Task: estimate the SOGGA result for neutral H_{i} in Cs2HfBrI5 (space group #107) (36-atom simulation cell).
Answer: largest spin moment on one atom 0.217 μB

Task: estimate the PET-OMAD-S (machine-learned potential) result for neutral Ta_{Nb} in Ta4NbMo3 (space group #47) (32-atom simulation cell, with respect to the elemental phases).
Answer: formation energy -0.02 eV

Task: estimate the vdW-DF-cx result for a two-dimensional crystal of 12H-CdI2 (space group #164) (number of layers: 1) (remark: doubtful: it includes the strain energy of another functional's geometry).
Answer: formation energy -0.80 eV per atom

Q: What does LDA give for the (010) surface of Cu2CdSiS3Se (space group Cm) (7.7 Å film)?
A: The calculated band gap is 1.34 eV.

Task: estimate the GGA-PBEsol result for Ga2Se2S3 (space group #8) (remark: doubtful).
Answer: electron effective mass 0.25 electron masses

Q: What does r²SCAN give for Tl4InBr5 (100) (space group #87) (slab thickness = 15.5 Å)?
A: The surface energy is 0.12 J/m².

Q: What does HSE give for a neutral Al vacancy in Ti5Al2C2N (space group R-3m) (40-atom cell)?
A: The density of states within about 0.4 eV of the Fermi level is 0.342 states/eV per atom.

Q: What does r²SCAN+D3(BJ)-ATM give for Br substituting for F (site 1 of 6) in MgScAg2F7 (space group Imm2) (1 in 28)?
A: The substitution energy is 2.50 eV.

Q: What does r²SCAN+D3(BJ) give for Ti2Pt3S5Se5 (space group #1)?
A: The lattice constant a is 3.564 Å, the lattice constant b is 8.371 Å and the lattice constant c is 10.94 Å.

Task: estimate the r²SCAN result for the (001) surface of Fe5Co6Al (space group Immm) (11.9 Å film).
Answer: surface energy 2.86 J/m²

Task: estimate the MS-PBEl result for B substituting for C in Hf3CP (space group Cmcm) (1 in 6) (remark: doubtful: it includes the strain energy of another functional's geometry).
Answer: substitution energy 1.00 eV

Task: estimate the r²SCAN+D3(BJ) result for a two-dimensional crystal of ScPoBr (space group #59) (2 monolayers).
Answer: ionization energy 4.89 eV

Q: What does GGA-PBEsol give for neutral V_{Si} (site 1 of 3) in Sr2Pt3PdSi4 (space group #115) (30-atom simulation cell, with respect to the elemental phases)?
A: The formation energy is 1.74 eV.

Q: What does GGA-PBEsol give for ordered Mg0.25Zn0.75S0.5Se0.5 (space group #25)?
A: The electron effective mass is 0.15 electron masses.

Q: What does MS-PBEl give for Nb5Si3 (space group #69)?
A: The density of states within about 0.4 eV of the Fermi level is 0.400 states/eV per atom.

Task: estimate the GGA-PBEsol result for the (101) surface of V4WIr5 (space group P4/mmm) (10.8 Å film) (remark: doubtful: the cells may differ in a second way, such as a distortion that only some of them made, so their differences needn't come from the stated change).
Answer: surface energy 3.20 J/m²